Simulation summary

At the PBE+D3(BJ) level, TeO2 (P212121) (remark: doubtful: it includes the strain energy of another functional's geometry) shows a formation energy per atom of -1.08 eV per atom. As measured, TeO2 (P41212) has a formation enthalpy of -322.6 kJ/mol (298 K).

According to SevenNet-0 (machine-learned potential), NaY3S3TeSe (#174) has a formation energy per atom of -1.38 eV per atom.

According to DFT (PBEsol), InGa5As6 (#8) has a formation energy per atom of -0.29 eV per atom.

According to DFT (PBEsol), Au3CuNi2Sn2 (#38) has a formation energy per atom of -0.02 eV per atom.

At the PET-OMat-S (machine-learned potential) level, Pd2Co3 (R-3m) shows a formation energy per atom of 0.09 eV per atom.

At the SevenNet-0 (machine-learned potential) level, InPd6Au (#123) shows a formation energy per atom of -0.24 eV per atom.

According to DFT (PBE), ScGe2GaTe5 (#156) (remark: doubtful: it includes the strain energy of another functional's geometry) has a formation energy per atom of -0.41 eV per atom.

According to PBEsol+D3(BJ), MgZnO2 (#166) (remark: doubtful: it includes the strain energy of another functional's geometry) has a formation energy per atom of -2.15 eV per atom.